formula & space group & system & theory & WF [eV] \\
\hline
HfZrCS & R3m & (11-20)-oriented surface, 5.0 Å film & r2SCAN+rVV10 & 3.5 \\
ordered Zr$_{0.75}$Ti$_{0.25}$N & I4/mmm & (100)-oriented surface, 11.2 Å film & r2SCAN & 2.2 \\